* tetragonal HfZr2TiO8 in I-4, no. 82, +3% biaxial strain in the (001) plane: r2SCAN lattice constant a 5.175 Å, lattice constant c 10.27 Å, density 6.482 g/cm³, mean distance to the nearest neighbour 1.999 Å, shortest distance from O to its first shell of neighbours 1.871 Å, longest distance from O to its first shell of neighbours 2.213 Å
* monoclinic Cs3Rb5O4 in Cm, no. 8, Cm order with 58% unlike pairs: PBEsol lattice constant a 13.89 Å, lattice constant b 8.297 Å, lattice constant c 8.182 Å, density 3.790 g/cm³, mean distance to the nearest neighbour 2.743 Å, β of the conventional cell 124.2 °
* orthorhombic Fe3NiB4 in Imm2, no. 44, +1.2% biaxial strain in the (010) plane: PBEsol lattice constant a 2.947 Å, lattice constant b 2.877 Å, lattice constant c 14.84 Å, density 7.112 g/cm³, mean distance to the nearest neighbour 1.960 Å, shortest distance from Ni to its first shell of neighbours 2.121 Å
* tetragonal CdSn3O4 in P4mm, no. 99: rev-vdW-DF2 lattice constant a 5.439 Å, lattice constant c 4.660 Å, density 6.415 g/cm³, mean distance to the nearest neighbour 2.215 Å
* monoclinic Zr3NbMo2N6 in Cm, no. 8: r2SCAN lattice constant a 15.55 Å, lattice constant b 3.106 Å, lattice constant c 5.713 Å, density 7.737 g/cm³, mean distance to the nearest neighbour 2.200 Å, β of the conventional cell 90.43 °
* hexagonal Ag3Sn in P-6m2, no. 187, at 7.5 GPa: LDA lattice constant a 2.939 Å, lattice constant c 9.086 Å, density 10.80 g/cm³, mean distance to the nearest neighbour 2.798 Å, shortest distance from Sn to its first shell of neighbours 2.911 Å, longest distance from Sn to its first shell of neighbours 2.939 Å; vs measured: Ag3Sn (Cu3Ti type (oP8), Pmmn) at ambient pressure: density 9.93 g/cm³
* rhombohedral PtAuHg2Ge2 in R-3m, no. 166: PBE lattice constant a 4.347 Å, density 11.67 g/cm³, mean distance to the nearest neighbour 2.730 Å
* hexagonal Ni6As2P in P-6, no. 174, +0.75% biaxial strain in the (0001) plane: PBEsol lattice constant a 5.990 Å, lattice constant c 3.407 Å, density 8.358 g/cm³, mean distance to the nearest neighbour 2.275 Å, shortest distance from Ni to its first shell of neighbours 2.202 Å, longest distance from Ni to its first shell of neighbours 2.879 Å